freestanding Hf0.5Zr0.5O2 membrane with (111) faces and 6 cation layers, derived from the polar oIII polymorph (Pca2_1), polar axis c, Hf and Zr in alternate planes, with 1 × (OH⁻ added on the positive face and H⁺ added on the negative face), doped with 1 La for Hf and 1 interstitial H per 45 Å² cell, dopants in the outermost cation layer at the polarization's negative face; one-shot HSE06 on r2SCAN+rVV10 orbitals and geometries (remark: the same calculation in r2SCAN+rVV10 missed its lab check); dopant segregation energy (mid-film reference, negative when segregation is favored) -2.262 eV per La
free-standing (101) slab of tetragonal (P42/nmc) HfO2 with 6 cation layers, indexed on a 3.6 × 3.6 × 5.2 Å cell, with 2 H2O taken up on each face, doped with 1 La for Hf and 1 interstitial H per 45 Å² cell, dopants in the second cation layer at the face with the lower vacuum level before doping; r2SCAN on r2SCAN+rVV10 geometries (remark: the same calculation in r2SCAN+rVV10 missed its lab check; the doped film is only metastable); dopant segregation energy (mid-film reference, negative when segregation is favored) -0.303 eV per La
freestanding (-111)-oriented monoclinic ZrO2 (P21/c) thin film with a thickness of 6 cation layers, 2 H2O per face per 44 Å² cell, with 2 La substituting Zr and 1 O vacancy in the same cell, dopants in cation layer 2; LDA on r2SCAN+rVV10 geometries (remark: the same calculation in r2SCAN+rVV10 missed its lab check); dopant segregation energy (mid-film reference, negative when segregation is favored) -0.253 eV per La
a free-standing (110) film of 6 cation layers cut from rutile (P42/mnm) TiO2, 2×1 cell, bare, doped with 1 La for Ti and 1 interstitial H per 38 Å² cell, dopants in the outermost cation layer; one-shot HSE06 on r2SCAN+rVV10 orbitals and geometries (remark: the same calculation in r2SCAN+rVV10 missed its lab check); dopant segregation energy (mid-film reference, negative when segregation is favored) -1.515 eV per La